DFT results

H-transfer step from adsorbed CCOH to the Ir(211) surface, CCOH* → CCO* + H* / harmonic transition-state theory on rev-vdW-DF2 (remark: this method missed its lab check on barriers) / log10 of the forward rate constant in s⁻¹ (200 °C) 2.6 / log10 of the forward rate constant in s⁻¹ (300 °C) 4.4 / log10 of the forward rate constant in s⁻¹ (400 °C) 5.7 / log10 of the backward rate constant in s⁻¹ (300 °C, per site at unit coverages) 1.8
cubic Ni<sub>3</sub>Si (Pm-3m, cubic), fluorine trapped by the silicon vacancy, F coordinated by 12 Ni, vacancy formation energy included, F from HF releasing H<sub>2</sub>, removed Si referenced to elemental Si / r2SCAN+rVV10 on rescaled r2SCAN geometries (remark: not checked against measurements; it has a very soft mode at the vacancy, so its vibrations are rough) / solution energy (with zero-point energy from r2SCAN) 5.27 eV
otherwise H-passivated (110) surface of Si, band of the symmetric Si-H stretch of SiH3 bonded to Ge (2 modes per cell) at the reacting site after the step Si2H6(g) → SiH3* + SiH3* (at two bonded surface atoms (bare Ge and bare Ge)), 1.3 nm² per periodic cell / rev-vdW-DF2 (remark: the product may have lower forms) / harmonic wavenumber (intensity-weighted mean) 2122 cm-1
amorphous In-Ga oxide (In:Ga = 1:2), In atom (neighbours O at 2.09, 2.10, 2.16, 2.16 and 2.19 Å; nearest metal Ga at 3.33 Å; 4.75 Å from the defect) at an O vacancy (charge +1; the missing O was bonded to 1 In and 2 Ga; nearest metals Ga at 1.8 Å, Ga at 1.9 Å, In at 2.0 Å, Ga at 3.0 Å and Ga at 3.3 Å) / HSE06 on r2SCAN geometries (remark: a learned potential made the glass; this form is never the stable one in HSE06) / net s spin on the atom (in its PAW sphere) 0.002 electrons / net p spin on the atom (in its PAW sphere) 0.001 electrons / net d spin on the atom (in its PAW sphere) 0.000 electrons